Simulation summary

Calculations on Ru4GeSi3 [R3] with PET-OMat-S (machine-learned potential) yield a single-crystal elastic constant C44 of 74.90 GPa.